Simulation summary

* Pb$_{5}$HgSe$_{6}$ [C2/m, No. 12]: r²SCAN crystal density 8.285 g/cm³, mean NN distance 2.975 angstrom, lattice parameter a 7.501 angstrom, lattice parameter b 12.90 angstrom, unit-cell edge length c 7.534 angstrom, lattice angle β of the conventional cell 109.9 °
* Nb12MoW3 [I4/mmm]: r²SCAN crystal density 10.56 g/cm³, mean NN distance 2.819 angstrom, lattice parameter a 9.230 angstrom, unit-cell edge length c 6.506 angstrom, average distance from Mo to its 8 nearest neighbors 2.818 angstrom, average distance from W to its 8 nearest neighbors 2.825 angstrom
* ordered LaAl$_{0.5}$In$_{0.5}$Se$_{2}$ [Pm, No. 6]: HSE06 crystal density 5.968 g/cm³, mean NN distance 2.724 angstrom, average distance from In to the nearest atom 2.649 angstrom, average distance from Al to the nearest atom 2.464 angstrom
* Ca$_{2}$CdAuZn$_{4}$ [Pm, No. 6]: PBEsol crystal density 6.914 g/cm³, mean NN distance 2.707 angstrom, average distance from Au to its 9 nearest neighbors 2.854 angstrom, average distance from Cd to its 9 nearest neighbors 2.865 angstrom
* Ni$_{2}$Pt$_{2}$TiSi$_{3}$ [P2, No. 3]: r²SCAN crystal density 10.05 g/cm³, mean NN distance 2.461 angstrom, lattice parameter a 4.667 angstrom, lattice parameter b 5.141 angstrom, unit-cell edge length c 4.712 angstrom, lattice angle β of the conventional cell 110.8 °
* BaO$_{2}$ [Pnma, No. 62]: PBEsol crystal density 4.739 g/cm³, mean NN distance 1.856 angstrom, lattice parameter a 7.608 angstrom, lattice parameter b 5.161 angstrom, unit-cell edge length c 6.044 angstrom, average distance from Ba to its 8 nearest neighbors 2.670 angstrom; vs measured: BaO2 (tetragonal, I4/mmm): density 5.43 g/cm³
* Ag$_{3}$Sn [Cmcm, No. 63]: r²SCAN crystal density 9.559 g/cm³, mean NN distance 2.840 angstrom, lattice parameter a 3.011 angstrom, lattice parameter b 11.00 angstrom, unit-cell edge length c 9.276 angstrom, average distance from Ag to its 8 nearest neighbors 2.930 angstrom; vs measured: Ag3Sn (Cu3Ti type (oP8), Pmmn): density 9.93 g/cm³
* Cs$_{2}$CdGeS$_{2}$O$_{2}$ [C2, No. 5]: HSE06 crystal density 4.333 g/cm³, mean NN distance 2.309 angstrom, lattice parameter a 9.638 angstrom, lattice parameter b 8.794 angstrom, unit-cell edge length c 6.537 angstrom, lattice angle β of the conventional cell 130.8 °
* Ni$_{3}$PtS$_{4}$ [Fmmm, No. 69]: r²SCAN crystal density 6.330 g/cm³, mean NN distance 2.204 angstrom, lattice parameter a 6.552 angstrom, lattice parameter b 6.806 angstrom, unit-cell edge length c 11.75 angstrom, average distance from Pt to its 4 nearest neighbors 2.311 angstrom
* CsS [P-62m, No. 189]: r²SCAN crystal density 3.401 g/cm³, mean NN distance 2.801 angstrom, lattice parameter a 9.361 angstrom, unit-cell edge length c 6.369 angstrom, average distance from Cs to its 6 nearest neighbors 3.553 angstrom; vs measured: CsS (Immm): density 3.83 g/cm³
* AlS [Pnnm]: PBEsol crystal density 2.171 g/cm³, mean NN distance 2.298 angstrom, lattice parameter a 5.380 angstrom, lattice parameter b 9.328 angstrom, unit-cell edge length c 3.599 angstrom, average distance from Al to its 4 nearest neighbors 2.376 angstrom
* Hf2PtS2Te3Se [Cm]: r²SCAN+D3(BJ) crystal density 7.434 g/cm³, mean NN distance 2.576 angstrom, lattice parameter a 14.46 angstrom, lattice parameter b 3.778 angstrom, unit-cell edge length c 9.480 angstrom, lattice angle β of the conventional cell 111.6 °
* La2Pt2Si3Ge [Amm2]: r²SCAN crystal density 8.562 g/cm³, mean NN distance 2.646 angstrom, lattice parameter a 4.305 angstrom, lattice parameter b 4.357 angstrom, unit-cell edge length c 17.06 angstrom, average distance from Si to its 3 nearest neighbors 2.458 angstrom
* Nb2V2N5 [Cm]: r²SCAN crystal density 6.402 g/cm³, mean NN distance 2.012 angstrom, lattice parameter a 9.413 angstrom, lattice parameter b 4.149 angstrom, unit-cell edge length c 6.666 angstrom, lattice angle β of the conventional cell 134.5 °
* ordered SrPb$_{2}$Te$_{1.5}$Se$_{1.5}$ [C2/m, No. 12]: HSE06 crystal density 6.850 g/cm³, mean NN distance 3.127 angstrom, lattice parameter a 7.840 angstrom, lattice parameter b 13.59 angstrom, unit-cell edge length c 7.816 angstrom, lattice angle β of the conventional cell 109.1 °
* Ca$_{4}$Co$_{4}$B$_{3}$C [I4mm, No. 107]: r²SCAN crystal density 3.655 g/cm³, mean NN distance 2.258 angstrom, lattice parameter a 4.959 angstrom, unit-cell edge length c 16.28 angstrom, average distance from C to its 4 nearest neighbors 1.916 angstrom, average distance from B to its 4 nearest neighbors 1.976 angstrom
* KCa$_{2}$BiO$_{5}$ [Immm, No. 71]: HSE06 crystal density 4.895 g/cm³, mean NN distance 2.212 angstrom, lattice parameter a 4.152 angstrom, lattice parameter b 6.021 angstrom, unit-cell edge length c 11.08 angstrom, average distance from Ca to its 7 nearest neighbors 2.504 angstrom
* SrPd2As4 [I4/mmm]: r²SCAN crystal density 6.150 g/cm³, mean NN distance 2.586 angstrom, lattice parameter a 7.522 angstrom, unit-cell edge length c 5.727 angstrom, average distance from As to its 4 nearest neighbors 2.466 angstrom
* Ta2Pd4AgHg2 [C2/m]: PBEsol crystal density 14.56 g/cm³, mean NN distance 2.762 angstrom, lattice parameter a 8.900 angstrom, lattice parameter b 3.871 angstrom, unit-cell edge length c 8.976 angstrom, lattice angle β of the conventional cell 107.0 °
* TaW$_{3}$Al$_{12}$ [Immm, No. 71]: r²SCAN crystal density 7.275 g/cm³, mean NN distance 2.679 angstrom, lattice parameter a 5.394 angstrom, lattice parameter b 8.283 angstrom, unit-cell edge length c 10.79 angstrom, average distance from Ta to its 12 nearest neighbors 2.793 angstrom
* hexagonal Li$_{3}$Sb: PBEsol crystal density 3.072 g/cm³, mean NN distance 2.680 angstrom, average distance from Sb to its 11 nearest neighbors 2.873 angstrom; vs measured: density 2.98 g/cm³ (α, X-ray density)
* Ru2OsP12 [P1]: r²SCAN crystal density 5.428 g/cm³, mean NN distance 2.208 angstrom, lattice parameter a 4.726 angstrom, lattice parameter b 7.168 angstrom, unit-cell edge length c 7.551 angstrom, average distance from Os to its 6 nearest neighbors 2.379 angstrom
* ordered Cd$_{2}$Zr$_{0.75}$Ti$_{0.25}$O$_{4}$ [P2, No. 3]: r²SCAN crystal density 6.227 g/cm³, mean NN distance 2.103 angstrom, lattice parameter a 6.595 angstrom, lattice parameter b 6.588 angstrom, unit-cell edge length c 9.064 angstrom, lattice angle β of the conventional cell 90.53 °
* Y8TeSeS8 [P-1]: r²SCAN crystal density 4.314 g/cm³, mean NN distance 2.727 angstrom, lattice parameter a 6.985 angstrom, lattice parameter b 7.946 angstrom, unit-cell edge length c 8.875 angstrom, average distance from Se to its 6 nearest neighbors 2.907 angstrom